Computed values

r²SCAN run on BaSrGe₃ (space group Cmmm, orthorhombic) finished: zz component of the Sr electric-field-gradient tensor in its principal axis system = 6.49 ×10²¹ V/m², quadrupole asymmetry parameter for strontium = 0.52, modulus of the strontium nuclear quadrupole coupling e²Qq/h = 47.9 MHz, Sr NQR frequency ν_NQR (highest line) = 7.81 MHz
r²SCAN+rVV10 run on NaZnInCl₆ (space group P3̄1c, trigonal) finished: VBM-referenced center of mass of the occupied Cl 3p partial DOS = -1.30 eV
r²SCAN run on ZnCoON (space group P4/nmm, tetragonal) finished: hole effective mass mh* in the (001) plane = 0.88 m_e, c-axis hole mass mh,c = 17 m_e
r²SCAN+rVV10 run on C₁₃H₁₂ClNO₂ (space group P1̄, triclinic) finished: modulus of elasticity in shear = 5.6 GPa, Young's modulus = 14.4 GPa, Poisson's ratio = 0.29, density = 1.51 g cm⁻³, bulk modulus = 10.9 GPa, universal anisotropy = 1.4
r²SCAN+SOC run on BaAgIrF₆ (space group P312, trigonal) finished: band gap Eg including spin-orbit coupling (r2SCAN) = 1.94 eV
r²SCAN run on ZrRhPdCu (space group F4̄3m, cubic) finished: lightness (L*) = 76, a* = 5, yellowness (b*) = -3, colour coordinate C* (CIELAB) = 5
r²SCAN run on Sr₂CeMgS₅ (space group Cmc2₁, orthorhombic) finished: mean atomic volume = 24.6 Å^3/atom
r²SCAN shifted to the HSE06 gap run on potassium hexafluoroiridate(IV) (space group P3̄m1, trigonal) finished: calculated absorption edge offset above Eg = 0.07 eV, threshold energy for direct absorption of 10 per micrometer = 5.54 eV, α at 589 nm (direct transitions only) = 0.00 per μm, photovoltaic efficiency limit of a 0.5 μm film from direct optical transitions = 6.7 %
r²SCAN run on Ti₆Al₂O (space group Fm3̄m, cubic) finished: 3d-projected electron count per Ti site in the occupied bands = 2.9, occupied Ti 3d band centre relative to EF = -1.31 eV, 3p-projected electron count per Al site in the occupied bands = 2.6, occupied Al 3p band centre relative to EF = -2.41 eV, 2p-projected electron count per O site in the occupied bands = 4.9, occupied O 2p band centre relative to EF = -7.25 eV
r²SCAN+U+rVV10 run on K2TlCrCl6 (space group P21/c) finished: electron mass parallel to the b-axis = 15 m_e, electron effective mass m* along a direction tilted 4° from the reciprocal axis a* = 41 m_e
r²SCAN run on Zr₄GeC₃ (space group P6₃/mmc, hexagonal) finished: 4d-projected electron count per Zr site in the occupied bands = 2.8, 4s-projected electron count per Ge site in the occupied bands = 1.5, occupied Ge 4s band centre relative to EF = -8.69 eV, 4p-projected electron count per Ge site in the occupied bands = 2.9, occupied Ge 4p band centre relative to EF = -2.72 eV, 2p-projected electron count per C site in the occupied bands = 3.3
r²SCAN+rVV10 run on Ca₄Rh₂CuZn (space group P6̄m2, hexagonal) finished: lightness (L*) = 76, a* = 1, yellowness (b*) = 0.00, colour coordinate C* (CIELAB) = 1